{"compound": "Nb2C", "space_group": "P-3m1", "system": "-1% biaxial strain parallel to (11-20)", "method": "r2SCAN meta-GGA", "cell volume per atom [Å³/atom]": 13.9}
{"compound": "YbCuIn5", "space_group": "P4/mmm", "method": "MACE-MPA-0 (machine-learned potential)", "remark": "without LO-TO splitting", "top zone-centre optical mode [1/cm]": 132}